Calculated properties

1. YSbS3 [P21/m, no. 11]: DFT (PBEsol) Debye temperature from elastic wave velocities 311.9 K
2. AlB2-type VB2 [P6/mmm, no. 191]: RPA@r2SCAN formation energy per atom -0.7 eV per atom [experimental value: formation enthalpy = -48.7 kcal/mol (298 K)]
3. Hf2WAl3 [R-3m, no. 166]: HSE06 hybrid DFT computed bandgap 0.0 eV
4. γ-MgAgSb: DFT-LDA average DOS within approximately ±0.4 eV of the Fermi level 0.153 states/eV per atom